First-principles data

When Au2 Ca1 Zn9 (No. 141) is calculated with r2SCAN meta-GGA, the interband ε_2 at 3 eV is 13 and the interband ε_2 at 5 eV is 3.9.
When Ag2 Ba2 Mg15 (No. 166) is calculated with r2SCAN meta-GGA, the interband ε_2 at 3 eV is 5.9 and the interband ε_2 at 5 eV is 1.5.
We ran r2SCAN meta-GGA on Cr1 Rh3 S4 (No. 215) and found that its interband ε_2 at 3 eV is 11 and its interband ε_2 at 5 eV is 2.6.
When Sb4 W5 (No. 87) is calculated with r2SCAN meta-GGA, the interband ε_2 at 3 eV is 15 and the interband ε_2 at 5 eV is 14.
We ran r2SCAN meta-GGA on Bi5 Ga1 Pd4 (No. 12) and found that its interband ε_2 at 3 eV is 12 and its interband ε_2 at 5 eV is 7.1.
When ordered ScSe0.25S0.75 (No. 194) is calculated with r2SCAN meta-GGA, the interband ε_2 at 3 eV is 2.1 and the interband ε_2 at 5 eV is 5.9.
We ran r2SCAN meta-GGA on Ir1 Mn3 (No. 194) and found that its interband ε_2 at 0.5 eV is 40, its interband ε_2 at 0.75 eV is 46, its interband ε_2 at 1 eV is 40, its interband ε_2 at 1.25 eV is 32, its interband ε_2 at 1.5 eV is 30 and its interband ε_2 at 2 eV is 24.
We ran r2SCAN meta-GGA on Ca3 Ga8 Pd3 (No. 71) and found that its interband ε_2 at 0.5 eV is 50, its interband ε_2 at 0.75 eV is 35, its interband ε_2 at 1 eV is 32, its interband ε_2 at 1.25 eV is 30, its interband ε_2 at 1.5 eV is 26 and its interband ε_2 at 2 eV is 23.
We ran r2SCAN meta-GGA on B4 Cr1 V1 (No. 191) and found that its interband ε_2 at 3 eV is 13 and its interband ε_2 at 5 eV is 7.9.
We ran r2SCAN meta-GGA on Mg1 Sc2 Sn3 (No. 15) and found that its interband ε_2 at 0.5 eV is 52, its interband ε_2 at 0.75 eV is 48, its interband ε_2 at 1 eV is 42, its interband ε_2 at 1.25 eV is 39, its interband ε_2 at 1.5 eV is 35 and its interband ε_2 at 2 eV is 30.
We ran r2SCAN meta-GGA on Co1 Pt3 (No. 187) and found that its interband ε_2 at 3 eV is 14 and its interband ε_2 at 5 eV is 5.6.
We ran r2SCAN meta-GGA on Bi1 C2 Sb1 Ti4 (No. 187) and found that its interband ε_2 at 3 eV is 13 and its interband ε_2 at 5 eV is 14.
When Ge2 Mg1 Tm2 (No. 127) is calculated with r2SCAN meta-GGA, the interband ε_2 at 3 eV is 15 and the interband ε_2 at 5 eV is 8.9.
When Zr2Pt9Au (P4/mmm) is calculated with r2SCAN meta-GGA, the interband ε_2 at 3 eV is 17 and the interband ε_2 at 5 eV is 9.0.
When Ga1 La4 S1 Se2 (No. 10) is calculated with r2SCAN+rVV10, the interband ε_2 at 3 eV is 4.2 and the interband ε_2 at 5 eV is 6.9.
We ran r2SCAN meta-GGA on Hf3Pd3Al2 (P63/mcm) and found that its interband ε_2 at 3 eV is 12 and its interband ε_2 at 5 eV is 10.